Computed values

Task: estimate the ωB97M-V/SMD//B3LYP-D4 with no outer waters result for [Zr(C4H5NO4)(OH)2(H2O)2](aq) (distorted pentagonal bipyramidal, singlet, ligand bound by 1 amine N and 2 carboxyl O; ligand, in any protonation state: L-aspartate).
Answer: minimum Wiberg bond order between Zr and a carboxyl O of the ligand 0.46, WBI_max for Zr–O(carboxyl) 0.49, Zr–N(amino) WBI 0.35, lowest Wiberg index between zirconium and a hydroxo ligand 0.81, largest Zr–O(hydroxo) Wiberg bond index 0.88 and WBI_min(Zr–OH2) 0.28